Within r²SCAN+U, BaInNiO4 (R-3, No. 148) is found to have a volume per atom of 13.2 Å³ per atom.

Within r²SCAN+rVV10, O5SiSn3 (Pnma, No. 62) is found to have a volume per atom of 16.8 Å³ per atom.

Within r²SCAN+rVV10, CCuNbO5 (C2/m, No. 12) is found to have a volume per atom of 12.9 Å³ per atom.

AlGeMn4Sn (P6/mmm, No. 191) was studied in r2SCAN meta-GGA, where its volume per atom equals 15.1 Å³ per atom.